Calculated properties

An As-on-Te substitution (As_Te) (next to 3 Ga) in In3GaTe2Se2 [P3m1, No. 156] (1 of 8 replaced) was studied in PBE+D3(BJ), where its lattice parameter a equals 4.109 angstrom, its lattice constant c equals 16.34 angstrom, its ⟨dNN⟩ (dopant site, 3-fold coordination) equals 2.479 angstrom and its lattice volume change on a per-atom basis equals -2.154 %.